Calculated properties

Calculations on a neutral Te-site vacancy in Cd1 Pb2 Se2 Te1 (space group Immm, orthorhombic) (30-atom cell, from the pure elements) with r2SCAN+rVV10 yield a formation energy of 2.34 eV.

With DFT-r2SCAN, we obtain for a neutral native Ge interstitial in ordered Sn0.375Ge0.5625Si0.0625 (space group Cm, monoclinic) (32-atom cell, from the pure elements) a formation energy of 2.61 eV.

Calculations on a neutral Ti-on-Co antisite in Co2 Ti13 (space group P-1, triclinic) (30-atom cell, Ti-rich) with DFT-r2SCAN yield a formation energy of 1.23 eV.

Calculations on a neutral Sb-on-Se antisite (next to 1 Al and 2 Sb) in AlSbSe4 (space group C2/m) (36-atom cell, from the pure elements) with r2SCAN+D3(BJ) (remark: doubtful: it includes the strain energy of another functional's geometry) yield a formation energy of -0.77 eV.

Calculations on a neutral Mo-site vacancy (site 1 of 2) in Hf1 Mo2 N4 Nb1 (space group P3m1, trigonal) (32-atom cell, from the pure elements) with DFT-PBEsol yield a formation energy of -0.53 eV.

Calculations on a neutral Pt-site vacancy in Bi1 Pd8 Pt2 (space group P-1, triclinic) (33-atom cell, from the pure elements) with DFT-PBEsol yield a formation energy of 1.57 eV.

Calculations on a neutral Se vacancy (site 5 of 9) in Hf5SSe9 (space group P3m1) (45-atom cell, from the pure elements) with r2SCAN+D3(BJ) yield a formation energy of 4.15 eV.

Calculations on a neutral N-site vacancy (site 3 of 3) in La2 N6 P2 Sr1 (space group P-1, triclinic) (33-atom cell, from the pure elements) with r2SCAN+D4 yield a formation energy of 2.97 eV.

Calculations on a neutral Ti-on-Pt antisite in TiPtS4 (space group P-3m1) (24-atom cell, from the pure elements) with rev-vdW-DF2 yield a formation energy of -2.42 eV.

With PET-OMAD-S (machine-learned potential), we obtain for a neutral S-site vacancy (site 1 of 2) in S2 Se1 Te2 Zn5 (space group Cm, monoclinic) (30-atom cell, from the pure elements) a formation energy of 3.56 eV.

With DFT-PBEsol, we obtain for a neutral Mn-site vacancy in Mn4 V1 Zr1 (space group F-43m, cubic) (24-atom cell, from the pure elements) a formation energy of 2.15 eV.

With r2SCAN+SOC, we obtain for a neutral Ta-site vacancy (site 2 of 3) in C1 Nb1 Ta3 (space group P-1, triclinic) (30-atom cell, from the pure elements) (remark: doubtful: it includes the strain energy of another functional's geometry) a formation energy of 4.27 eV.

With DFT-PBEsol, we obtain for a neutral vanadium-site vacancy in Cl4 F1 K2 V1 (space group P4/mmm, tetragonal) (32-atom cell, from the pure elements) a formation energy of 4.89 eV.

With DFT-HSE06, we obtain for a neutral Pb interstitial in Ba2PbB6O12 (space group R-3) (42-atom cell, from the pure elements) a formation energy of 2.71 eV.

With PET-OMat-S+D3(BJ) (machine-learned potential), we obtain for a neutral N-site vacancy (site 2 of 2) in Ga3 N6 Sc2 Y1 (space group C2/m, monoclinic) (36-atom cell, from the pure elements) a formation energy of 3.16 eV.

Calculations on a neutral Ba-site vacancy in Ba1 Mg1 O8 S2 (space group R-3, rhombohedral) (48-atom cell, from the pure elements) with SevenNet-l3i5 (machine-learned potential) yield a formation energy of 9.80 eV.